Calculated properties

formula & space group & functional & result \\
\hline
Bi1 Br2 Se1 Tl1 & P2$_{1}$/m, no. 11 & rev-vdW-DF2 & density 6.42 g/cm³; energy above competing phases 41 meV/atom \\
K2B3H11 & Cm & GGA-PBE & density 1.05 g/cm³; energy above competing phases 29 meV/atom; cohesive energy 3.14 eV/atom \\